formula  space group  case  method  remark  result
4H-carborundum  P6₃mc  Ga–vacancy complex (Ga(Si)–V(C)), on the hexagonal site of Si and the quasi-cubic site of C, net spin 1 μB at charge 0 and 0 μB at charge -1, in a metastable form at charge 0  r2SCAN  a lower electronic state was found; such energies were too low in their lab check  vertical photoionization energy (electron release from charge -1) 1.12 eV; vertical emission energy if radiative (hole capture at charge -1) 1.49 eV
an O vacancy near the interface of amorphous Al2O3 on amorphous In3GaZn2O8  -  6.7 Å into the amorphous In3GaZn2O8 from interface 2, total charge +2, reaction: H in the O vacancy + H on a nearby anion → the vacancy + H2  HISS + transition-state theory with a kT/h prefactor  one path at one site in one model; an end point may not be fully relaxed; the end differs between HSE06 and r2SCAN; not checked against measurements  log10 of the zero-point-corrected reverse rate per second (at 125 °C) 6.2; log10 of the zero-point-corrected reverse rate per second (at 400 °C) 9.2
gas-phase DEA reaction RuOBr₂ + e⁻ → RuBr₂ + O⁻  -  -  r²SCAN-D4//ωB97X-D3(BJ)  not checked against measurements; a ground state's spin is unsure  thermochemical threshold energy at 0 K 3.17 eV
A-type lanthanum sesquioxide  -  N–H complex (N(O)–Hᵢ), in its lowest form at each charge  r2SCAN  the pair may not be bound; not checked against measurements  relaxation volume (charge -2, Fermi level at the valence band top) 7.2 Å³; relaxation volume (charge -2, Fermi level at the conduction band bottom) 6.6 Å³; slope of the formation energy with tensile biaxial strain in the (001) plane (charge -2, Fermi level at the valence band top) -158 meV/%; slope of the formation energy with tensile strain under uniaxial stress along [100] (charge -2, Fermi level at the valence band top) -30 meV/%
Cu₂Al₃  P3̄m1  native Cu interstitial  PBEsol  not checked against measurements  effective formation energy (stoichiometric crystal at 300 °C) 0.35 eV
gas-phase reaction MoCp2H2 + NH3 → MoCp2H(NH2) + H2  -  -  CCSD(T)//PBE0-D3(BJ)  not checked against measurements  reaction enthalpy at 298 K 75.5 kJ/mol
a single Hf adatom on Mo(110)  -  -  r²SCAN+rVV10  this method missed its lab check on metal adatoms  adsorption energy from the free atom (negative if bound) -6.282 eV
Cl interstitial in 1:4:1 (In:Ga:Zn) amorphous In-Ga-Zn oxide  -  at a site where it rests at charge -1 as a chloride ion, with Cl bonded to Zn at 2.46 Å, In at 2.79 Å, In at 2.89 Å, Fermi level at the conduction band minimum, against ½Cl2  DD-PBE0  a learned potential made the glass; not checked against measurements; one site in one model; includes a lasting rearrangement of the glass  formation energy (charge -1) -1.07 eV
perovskite BaTiO3  -  (111) film at -2% biaxial strain, space group R3m, pseudocubic axes a ≤ b ≤ c  r²SCAN+rVV10  this method missed its lab check; the cell is polar, so this may be a frozen ferroelectric's response; r2SCAN+rVV10 missed a lab check of how strain shifts anatase's soft mode  soft-mode frequency along a 192 cm-1; soft-mode frequency along b 192 cm-1; soft-mode frequency along c 192 cm-1; soft-mode share of the ionic permittivity along a 0.15; soft-mode share of the ionic permittivity along b 0.15; soft-mode share of the ionic permittivity along c 0.61
gaseous CoMe2  -  name: dimethylcobalt  PBE0-D3(BJ)//ωB97X-D3(BJ)  not checked against measurements; not a one-electron transition, so may not be a spectrum's first strong band  vertical ionization energy 8.50 eV
ZB AlN containing hafnium dopants on 18.8% of cation sites and compensating cation vacancies at a site fraction of 6.25%  -  stress-free, one quasi-random Al36Hf9N48 cell  r2SCAN  not checked against measurements  energy relative to the wurtzite phase 94.1 meV per formula unit
gas-phase protolysis Rh(acac)(cod) + HI → Rh(cod)I + Hacac  -  Hacac: acetylacetone (enol), acac: acetylacetonate, cod: 1,5-cyclooctadiene  ωB97M-V//ωB97X-D3(BJ)  this method missed its lab check on transition metals' reaction enthalpies  reaction enthalpy at 298 K 28.2 kJ/mol; Gibbs energy of reaction at 100 °C and 1 bar 7.8 kJ/mol; Gibbs energy of reaction at 200 °C and 1 bar 2.3 kJ/mol; Gibbs energy of reaction at 300 °C and 1 bar -3.1 kJ/mol; Gibbs energy of reaction at 400 °C and 1 bar -8.3 kJ/mol
amorphous In-Zn oxide (In:Zn = 1:3)  -  Zn atom (bonded to 4 O at 1.96 to 2.13 Å), defect-free, quenched sample 4  LAK on r²SCAN geometries  such values missed their lab check; a learned potential made the glass  quadrupole coupling C_Q of ⁶⁷Zn 23.7 MHz
Hf₂Pd  I4/mmm  r2SCAN structure  HSE06 + Boltzmann transport with a constant mean free path  the same calculation in r2SCAN missed its lab check  ordinary weak-field Hall coefficient at 295 K (negative if electron-like) (field along a) 2.59 ×10⁻¹⁰ m³/C; ordinary weak-field Hall coefficient at 295 K (negative if electron-like) (field along c) -0.811 ×10⁻¹⁰ m³/C; ordinary weak-field Hall coefficient at 295 K (negative if electron-like) (averaged over directions) 1.46 ×10⁻¹⁰ m³/C
gas-phase reaction HfPh(NMe2)3 → Hf(NMe2)3 + Ph  -  -  a collision-limit estimate on r²SCAN-D4//PBE0-D3(BJ)  not checked against measurements  log10 of an upper bound on the high-pressure rate constant in s⁻¹ (200 °C) -19.6; log10 of an upper bound on the high-pressure rate constant in s⁻¹ (300 °C) -12.8; log10 of an upper bound on the high-pressure rate constant in s⁻¹ (400 °C) -8.0
GaCl3 adsorbed on a free monolayer of MoS2  -  coverage 0.72 per nm², intact  r²SCAN+rVV10  -  shortest bond from adsorbate Ga to surface S 2.62 Å; largest change in Ga-Cl bond length on adsorption 0.030 Å
polar orthorhombic (Pca21) HfO2 with Zr on 50% of the cation sites, with the dopants filling adjacent cation planes in turn, normal to the polar phase's c axis  -  stress-free, Hf16Zr16O64 cell, uniform polarization reversal with oxygen crossing the cation planes, through Pbcm  HSE06 on r²SCAN+rVV10 geometries  -  computed band gap (at the transition state) 5.7 eV
Pca2₁ Hf₀.₅Zr₀.₅O₂ with 6.25% Si on the cation sites  -  stress-free, one quasi-random Hf15Zr15Si2O64 cell, single domain, axis 1 the long one and 3 along the polarization as counted from fluorite  r²SCAN+rVV10  not checked against measurements  piezoelectric constant d33,f of a clamped film (along c) -4.98 pm/V
H-terminated Si(100)-(2×1), one H per surface dimer atom  -  reaction Si-H* + B2H6 → Si-B2H5* + H2, 1.18 nm² cell, gas at 10 Pa  transition-state theory on optB88-vdW//r²SCAN+rVV10  r2SCAN+rVV10 missed its lab check on sticking probabilities; a lower path may exist; other bonds change too  log10 of the net rate per site in s⁻¹, ignoring competing reactions (150 °C) -12.3; log10 of the net rate per site in s⁻¹, ignoring competing reactions (250 °C) -9.5; log10 of the net rate per site in s⁻¹, ignoring competing reactions (350 °C) -7.6; log10 of the net rate per site in s⁻¹, ignoring competing reactions (450 °C) -6.1
an O vacancy with added N near the interface of amorphous Al2O3 on amorphous InGaZnO4  -  2.4 Å into the amorphous InGaZnO4 from interface 1  HSE06  one site in one model; includes a wider rearrangement of the stack; not checked against measurements  binding energy (positive if bound) relative to a free N atom (charge +1 before and after) 3.84 eV
interstitial H2O (molecular or as 2 OH) in a-In-Ga-Zn-O with In:Ga:Zn = 1:1:2  -  at a site beside a void where it rests at charge 0 as two hydroxyls, with O bonded to Zn at 1.94 Å, Zn at 2.00 Å, In at 2.35 Å, and O bonded to Zn at 2.05 Å, In at 2.21 Å, Fermi level at the conduction band minimum, against water vapour  HISS  a learned potential made the glass; not checked against measurements, and a related check on crystals missed; without dispersion; one site in one model; includes a lasting rearrangement of the glass  formation energy (charge 0) -1.62 eV
non-crystalline In–Ga–Zn oxide with [In]:[Ga]:[Zn] = 1:1:4  -  Zn atom (bonded to 4 O; 3.92 Å from the defect) at interstitial H (charge -1; as H on metal; nearest metals In at 1.8 Å, In at 2.0 Å, Zn at 3.0 Å, Zn at 3.0 Å and Zn at 3.2 Å)  r2SCAN  such values missed their lab check; a learned potential made the glass; usually not the lowest form at this charge; includes a lasting rearrangement of the glass  quadrupole coupling C_Q of ⁶⁷Zn 25.1 MHz; field-gradient asymmetry η 0.51
beta-gallium sesquioxide  -  Ge–O complex (Ge(Ga)–Oᵢ), charge -1, on the Ga site with 4 O at 1.84 to 1.87 Å, atom: O with 1 Ge at 1.81 Å, 2 Ga at 1.92 to 2.04 Å and 2 O at 2.30 to 2.33 Å, part of the defect  r²SCAN ΔSCF  such values missed their lab check  core-level O 1s binding-energy shift (relative to the mean over O's sites in the perfect crystal) -1.92 eV; initial-state part of the O 1s shift (relative to the mean over O's sites in the perfect crystal) -1.92 eV; final-state (screening) part of the O 1s shift (relative to the mean over O's sites in the perfect crystal) 0.00 eV
gas-phase DEA reaction CoOF₂ + e⁻ → CoF₂ + O⁻  -  -  CCSD(T)//ωB97X-D3(BJ)  not checked against measurements; some of this molecule's thresholds have a large triples correction  thermochemical threshold energy at 0 K 0.65 eV